{"formula": "Fe₆GeSi", "sg": "P4/mmm, no. 123", "case": "+1% biaxial strain in the (001) plane", "xc": "r²SCAN", "net magnetic moment μ [μB/atom]": 1.91}
{"formula": "F₆KMnZn", "sg": "Imma, no. 74", "xc": "PBE+U", "net magnetic moment μ [μB/atom]": 0.00}
{"formula": "hcp cobalt", "sg": "P6₃/mmc, no. 194", "case": "-3% biaxial strain in the (0001) plane", "xc": "PBE", "net magnetic moment μ [μB/atom]": 1.57, "measured": "unstrained Co (P63/mmc): saturation moment per atom 1.72 μB (from saturation magnetisation)"}
{"formula": "OSm", "sg": "P6₃/mmc, no. 194", "case": "at 12 GPa", "xc": "PBE", "net magnetic moment μ [μB/atom]": 2.99}
{"formula": "Mn2AsBr", "sg": "P3m1", "case": "at 4 GPa", "xc": "rVV10", "net magnetic moment μ [μB/atom]": 0.00}
{"formula": "CrTaO4", "sg": "Pmn21", "case": "spins ferromagnetic", "xc": "PBE+U", "net magnetic moment μ [μB/atom]": 0.50}
{"formula": "CoPd", "sg": "Pm-3m", "case": "on the lattice of CoFe", "xc": "r2SCAN+rVV10", "net magnetic moment μ [μB/atom]": 1.17, "measured": "unstrained CoPd (phase not stated): saturation moment per atom 1.16 μB"}
{"formula": "CoFeMnPd", "sg": "Amm2, no. 38", "xc": "PBE", "net magnetic moment μ [μB/atom]": 2.18}